First-principles data

| compound | space group | theory | phonon contribution to the basal-plane electrical resistivity at 300 K [μΩ·cm] | e-ph resistivity at 300 K (I ∥ c) [μΩ·cm] | λ_e-ph | electronic MFP λ_e (T = 300 K) [nm] |
|---|---|---|---|---|---|---|
| Sc2InAlC | P4/mmm | DFT-r2SCAN | 30.46 | 23.24 | 0.119 | 19.96 |